Simulation summary

bare W(110), reaction C6H9* + H2O → BuCCH + OH* at a full inhibitor layer of 1-hexyne (bound by BuCCH → C6H9* + ½ H2; 5.4 per nm²), 1.48 nm² cell, gas at 10 Pa; transition-state theory on optB88-vdW//r²SCAN+rVV10 (remark: r2SCAN+rVV10 missed its lab check on layers' densities and losses; with estimated vibrations); log10 of the rate constant from the adsorbed state in s⁻¹ at 250 °C 7.8
amorphous HfO2 with 6.7 OH per nm², reaction O-H* + HfCpCl3 → O-Hf(C5H5)Cl2* + HCl (HfCpCl3 = trichloro(cyclopentadienyl)hafnium) at a full inhibitor layer of aniline (bound by aniline + OH* → C6H6N* + H2O; 4.2 per nm²), less one molecule per cell,, 1.19 nm² cell; ωB97M-V//r²SCAN+rVV10 (remark: not checked against measurements; one patch of a glass that a learned potential made; other bonds change too); overall reaction energy, separated reactants to separated products 0.19 eV
pristine Mo(110), AlCl3 adsorbed on a full inhibitor layer of (dimethylamino)trimethylsilane (bound by SiMe3(NMe2) → SiC5H14N* + ½ H2; 2.0 per nm²), 1.54 nm² cell; transition-state theory on r²SCAN+rVV10 (remark: not checked against measurements; the inhibitors move aside, over an unknown barrier; with estimated vibrations); molecular desorption activation energy from the local Arrhenius slope at 250 °C 2.18 eV; log10 of the prefactor of molecular desorption in s⁻¹ at 250 °C 16.9; log10 of the rate constant for non-dissociative desorption in s⁻¹ at 150 °C -9.1; log10 of the rate constant for non-dissociative desorption in s⁻¹ at 250 °C -4.1; log10 of the rate constant for non-dissociative desorption in s⁻¹ at 350 °C -0.7
amorphous SiO2 with 4.1 OH per nm², reaction O-H* + Ir(acac)3 → O-Ir(acac)2* + Hacac (Ir(acac)3 = tris(acetylacetonato)iridium) at a full inhibitor layer of (dimethylamino)trimethylsilane (bound by SiMe3(NMe2) + H* → SiC3H9* + C2H7N; 2.8 per nm²), less one molecule per cell,, 1.45 nm² cell, gas at 10 Pa; transition-state theory on HSE06-D3(BJ)//r²SCAN+rVV10 (remark: not checked against measurements; from a constrained structure, not a true saddle; one patch of a glass that a learned potential made; the slab has a lower form; the top may be a constrained point on the way into the layer; with estimated vibrations); base-10 logarithm of the per-site net rate in s⁻¹ at 150 °C, assuming no competing reactions -14.6; base-10 logarithm of the per-site net rate in s⁻¹ at 250 °C, assuming no competing reactions -12.6; base-10 logarithm of the per-site net rate in s⁻¹ at 350 °C, assuming no competing reactions -11.3
β-Si3N4(0001) with 6.0 OH and 6.0 NH per nm², carrying the product of O-H* + Mo(PhEt)2 → O-Mo(PhEt)(PhEt·H)*, H2 adsorbed, 1.50 nm² cell; HSE06-D3(BJ)//r²SCAN+rVV10 (remark: not checked against measurements; the reference surface relaxed to a lower form; the slab has a lower form); ΔE_ads for the molecularly adsorbed state (negative = stable) -0.09 eV
pristine Cu(100), MoCl5 adsorbed on a full inhibitor layer of butanethiol (bound by BuSH → C4H9S* + ½ H2; 5.9 per nm²), less one molecule per cell,, 1.01 nm² cell; optB88-vdW//r²SCAN+rVV10 (remark: not checked against measurements; it binds more strongly between the inhibitors; the adsorbed precursor is ionized, so this holds only at about one per cell; the reference layer relaxed to a lower form); ΔE_ads for the molecularly adsorbed state (negative = stable) -1.80 eV
bare Ru(0001), reaction C4H7O2* + H2O → nPrCOOH + OH* at a full inhibitor layer of butanoic acid (bound by nPrCOOH → C4H7O2* + ½ H2; 6.3 per nm²), 1.57 nm² cell, gas at 10 Pa; transition-state theory on optB88-vdW//r²SCAN+rVV10 (remark: r2SCAN+rVV10 missed its lab check on layers' densities and losses; includes a rearrangement of the surface; the saddle may be that of another motion); base-10 logarithm of the per-site net rate in s⁻¹ at 150 °C, assuming no competing reactions -10.3; base-10 logarithm of the per-site net rate in s⁻¹ at 250 °C, assuming no competing reactions -6.9; base-10 logarithm of the per-site net rate in s⁻¹ at 350 °C, assuming no competing reactions -4.6; base-10 logarithm of the per-site net rate in s⁻¹ at 450 °C, assuming no competing reactions -3.0
Ge(100)-(2×1):H with one H per dimer atom, reaction Ge-H* + MoCl5 → Ge-MoCl4* + HCl, 1.28 nm² cell; r²SCAN+rVV10; H–Cl separation at the saddle point for the bond that forms 1.56 Å; Mo–Ge separation at the saddle point for the bond that forms 2.79 Å; d_TS(Ge–H) of the bond cleaved in the reaction 1.92 Å; d_TS(Mo–Cl) of the bond cleaved in the reaction 2.57 Å; lower bound on the imaginary frequency along the reaction coordinate at the transition state 331 1/cm; ΔE_ZPE of the transition state with respect to the isolated reactants -0.07 eV
distorted cubic TaN(100), bare, tris(acetylacetonato)ruthenium adsorbed, 1.54 nm² cell; transition-state theory on r²SCAN+rVV10 (remark: not checked against measurements; a structure isn't fully relaxed; crowded by its periodic images; the adsorbed molecule has a nearly broken bond; the ideal slab's distortion is peculiar to this cell); molecular desorption activation energy from the local Arrhenius slope at 250 °C 7.08 eV; log10 of the prefactor of molecular desorption in s⁻¹ at 250 °C 25.2; log10 of the rate constant for non-dissociative desorption in s⁻¹ at 150 °C -59.2; log10 of the rate constant for non-dissociative desorption in s⁻¹ at 250 °C -43.0; log10 of the rate constant for non-dissociative desorption in s⁻¹ at 350 °C -32.1; log10 of the rate constant for non-dissociative desorption in s⁻¹ at 450 °C -24.2
TiN(100) (clean surface), reaction Ru(tmm)(CO)3 → Ru(tmm)(CO)2* + CO* (Ru(tmm)(CO)3 = tricarbonyl(trimethylenemethane)ruthenium) at a full inhibitor layer of diethyl sulfide (bound by Et2S → C2H5S* + C2H5*; 2.2 per nm²), less one molecule per cell,, 1.78 nm² cell; rev-vdW-DF2//r²SCAN+rVV10 (remark: not checked against measurements; from a constrained structure, not a true saddle); transition-state energy relative to the separated reactants -0.30 eV; activation energy from the adsorbed state 0.59 eV; ΔE_TS, inhibited minus uninhibited surface, each at its best site 0.00 eV
adsorbate-free (111) surface of CoSi2 whose outermost trilayer is Si-Co-Si, reaction RuO4 → RuO3* + O* (with further changes of bonds), 1.10 nm² cell, gas at 10 Pa; transition-state theory on r²SCAN+rVV10 (remark: this method missed its lab check on sticking probabilities; a higher saddle may lie on the way; a structure isn't fully relaxed; other bonds change too); base-10 logarithm of the per-site net rate in s⁻¹ at 150 °C, assuming no competing reactions 4.3; base-10 logarithm of the per-site net rate in s⁻¹ at 250 °C, assuming no competing reactions 4.3; base-10 logarithm of the per-site net rate in s⁻¹ at 350 °C, assuming no competing reactions 4.2; base-10 logarithm of the per-site net rate in s⁻¹ at 450 °C, assuming no competing reactions 4.2
amorphous WO3 with 4.1 OH per nm² (a model of tungsten's native oxide), reaction O-H* + HfCl4 → O-HfCl3* + HCl at a full inhibitor layer of 3-hexyne (bound by hexyne + H* → C6H11*; 2.7 per nm²), less one molecule per cell,, 1.46 nm² cell, gas at 10 Pa; transition-state theory on HSE06-D3(BJ)//r²SCAN+rVV10 (remark: not checked against measurements; one patch of a glass that a learned potential made; with estimated vibrations); activation energy for reaction out of the adsorbed state from the Arrhenius equation at 250 °C 0.59 eV; log10 of the rate constant from the adsorbed state in s⁻¹ at 250 °C 7.4; log10 of the probability of reaction per gas-surface collision at 250 °C -1.1
hydroxylated m-ZrO2(-111) slab carrying 4.5 bridging OH per nm², reaction MoCl5 → MoCl4* + Cl* at a full inhibitor layer of butanal (bound by butanal + H* → C4H9O*; 3.0 per nm²), less one molecule per cell,, 1.33 nm² cell, gas at 10 Pa; transition-state theory on optB88-vdW//r²SCAN+rVV10 (remark: not checked against measurements; an unconfirmed saddle; the true top may be higher; with estimated vibrations); log10 of the probability of reaction per gas-surface collision at 400 °C 0.0
amorphous MoO3 with 4.1 OH/nm² (model of the native oxide on Mo), (2,4-dimethylpentadienyl)(ethylcyclopentadienyl)ruthenium adsorbed, 1.46 nm² cell; optB88-vdW//r²SCAN+rVV10 (remark: not checked against measurements; an electron probably moves on adsorption; its electronic state is in doubt; one patch of a glass that a learned potential made; the adsorbed molecule is an ion); ΔE_ads for the molecularly adsorbed state (negative = stable) -1.80 eV